Simulation summary

[r2SCAN meta-GGA] HgScAu2Si2 in P-6m2, +3% biaxial strain in the (0001) plane (remark: without LO-TO splitting): ω_max(Γ) = 285 cm^-1
[GGA-PBEsol] Bi2 O2 Se1 in I4/mmm, +3% (110) biaxial strain (remark: without LO-TO splitting): ω_max(Γ) = 446 cm^-1
[SG4] PtPbAsO6 in P312 (remark: without LO-TO splitting): ω_max(Γ) = 647 cm^-1
[r2SCAN meta-GGA] quartz-type AlAsO₄, +1.5% (0001) biaxial strain, out-of-plane dimension fixed (remark: without LO-TO splitting): ω_max(Γ) = 1027 cm^-1
[PBE0] Ga1 S1 Sb1 Se3 in P1 (remark: without LO-TO splitting): ω_max(Γ) = 364 cm^-1
[PET-OMat-S (machine-learned potential)] Ge1 I1 Na1 O6 in P312 (remark: without LO-TO splitting): ω_max(Γ) = 674 cm^-1
[r2SCAN meta-GGA] strontium calcium gallium nitride Sr₂CaGaN₃ in P4/mmm, +3.6% shear deformation between [110] and [001] (remark: without LO-TO splitting): ω_max(Γ) = 826 cm^-1
[PET-OMat-S (machine-learned potential)] Mo₃Co₃Al₂ intermetallic in R32, pressure: 4 GPa (remark: without LO-TO splitting): ω_max(Γ) = 332 cm^-1